Computed values

1. Li2CaPbCl6 (#146), neutral Ca antisite on the Li site (CaLi) (site 2 of 2), 30-atom supercell, elemental reference states: LDA (remark: doubtful: it includes the strain energy of another functional's geometry) E_form -0.59 eV
2. HfTiGe2O8 (#44), neutral vacant O site (VO) (site 2 of 4), 24-atom supercell, elemental reference states: GGA-PBEsol E_form 4.21 eV
3. LaPd2GaGe (#129), neutral vacant Pd site (VPd) (5-fold site), 30-atom supercell, elemental reference states: optB88-vdW (remark: doubtful: it includes the strain energy of another functional's geometry) E_form 1.58 eV
4. Pb2SeTe (Pmm2), neutral Te interstitial, 32-atom cell, from the pure elements: GGA-PBEsol E_form 1.57 eV
5. Ba3Ti2O6 (#139), neutral vacant Ti site (VTi), 44-atom supercell, elemental reference states: GAM (remark: doubtful: it includes the strain energy of another functional's geometry) E_form 0.77 eV
6. Ti4BTe2 (#87), neutral vacant Te site (VTe), 28-atom supercell, elemental reference states: r²SCAN+SOC (remark: doubtful: it includes the strain energy of another functional's geometry) E_form 3.39 eV
7. Sr3SbBr3 (Pm-3m), neutral Sr vacancy, 28-atom cell, from the pure elements: AM05 (remark: doubtful: it includes the strain energy of another functional's geometry) E_form 4.38 eV
8. Cd2HgZnTe4 (Pmm2), neutral Cd vacancy, 32-atom cell, from the pure elements: GGA-PBEsol (remark: doubtful) E_form 1.96 eV
9. Sc6ZrSe8 (#139), neutral Zr interstitial (Zr_{i}), 30-atom supercell, elemental reference states: GGA-PBEsol (remark: doubtful) E_form 0.31 eV
10. RbNaCuP (#11), neutral Rb antisite on the Na site (RbNa), 32-atom supercell, elemental reference states: GGA-PBEsol E_form 0.29 eV
11. Ba3AlSn2O9 (#164), neutral Al interstitial (Al_{i}), 30-atom supercell, elemental reference states: r²SCAN E_form -2.78 eV
12. Ta3Ti2VC6 (P-1), neutral N interstitial, 24-atom cell, from the pure elements: rMS-RPBEl (remark: doubtful: it includes the strain energy of another functional's geometry) E_form 4.75 eV
13. ScIn6GaN8 (#12), neutral N interstitial (N_{i}), 32-atom supercell, elemental reference states: r²SCAN E_form 2.45 eV
14. MgCd3S3Se (#156), neutral vacant Cd site (VCd) (site 3 of 3), 32-atom supercell, elemental reference states: r²SCAN+D3(BJ) (remark: doubtful: it includes the strain energy of another functional's geometry) E_form 4.06 eV
15. ordered InP0.75Sb0.25 (#1), neutral vacant In site (VIn) (site 3 of 4), 32-atom supercell, elemental reference states: r²SCAN+D3(BJ) E_form 2.67 eV
16. IrCo3Ag3Cu (#115), neutral Ag antisite on the Ir site (AgIr), 32-atom supercell, elemental reference states: r²SCAN (remark: doubtful: it includes the strain energy of another functional's geometry) E_form -0.61 eV
17. Hf3ZrS2Se6 (#8), neutral vacant Se site (VSe) (site 1 of 4), 36-atom supercell, elemental reference states: HSE06+D3(BJ) (remark: doubtful: it includes the strain energy of another functional's geometry) E_form 4.14 eV
18. Na2TiF6 (#162), neutral Li interstitial (Li_{i}), 27-atom supercell, elemental reference states: LDA (remark: doubtful: it includes the strain energy of another functional's geometry) E_form -1.75 eV
19. LiHAlPO5 (#2), neutral vacant Al site (VAl) (site 1 of 2), 36-atom supercell, elemental reference states: HSE06 (remark: doubtful: it includes the strain energy of another functional's geometry) E_form 14.33 eV
20. ZrPtSe4 (#12), neutral Li interstitial (Li_{i}), 36-atom supercell, elemental reference states: vdW-DF-cx (remark: doubtful: it includes the strain energy of another functional's geometry) E_form -1.46 eV
21. FeBiO4 (#65), neutral Bi antisite on the Fe site (BiFe), 24-atom supercell, elemental reference states: GGA-PBEsol (remark: doubtful) E_form 0.94 eV
22. MgCd3Zn2O6 (#8), neutral H interstitial (H_{i}), 24-atom supercell, elemental reference states: r²SCAN E_form 0.34 eV
23. HfZrS3Te (P2/m), neutral S-on-Te antisite, 24-atom cell, from the pure elements: rVV10 E_form -1.46 eV
24. Sc8CN3S3 (#166), neutral vacant S site (VS), 30-atom supercell, elemental reference states: GGA-PBEsol E_form 4.07 eV